First-principles data

| Compound | Case | Method | Remark | Zirconium-91 principal hyperfine coupling (smallest in magnitude) [MHz] | Intermediate-magnitude principal value of the ⁹¹Zr hyperfine tensor [MHz] | Zirconium-91 principal hyperfine coupling (largest in magnitude) [MHz] |
|---|---|---|---|---|---|---|
| monoclinic ZrO2 | complex of a gallium-on-zirconium substitution and an aluminum-on-zirconium substitution, charge -1, spin 1/2, about C1 symmetry, nucleus: Zr with 7 O at 2.03 to 2.29 Å, 2.23 Å from the atom with the most spin | DFT-HSE06 | this charge is never the stable one; the isotropic part is numerically unsure by about 3 MHz; the isotropic part lacks core polarization | 6.36 | 7.73 | 8.78 |